hexafluoroacetylacetone (enol) adsorbed on W(110), with half a layer of O in threefold hollows (2×1), coverage 0.88 per nm², intact / rev-vdW-DF2 / shortest interfacial O-W bond, adsorbate O to substrate W 2.12 Å